- lutetium scandate [Pnma, no. 62]: SevenNet-0 (machine-learned potential) formation energy -3.6 eV per atom
- RuRh5Ni2 [I4/mmm], Os substituting for Ru, 1 in 4: r2SCAN density of states within about 0.4 eV of the Fermi level 1.037 states/eV per atom, spin polarisation near the Fermi level -14.03 %, net spin moment of the cell 22.62 μB, largest spin moment on one atom 1.299 μB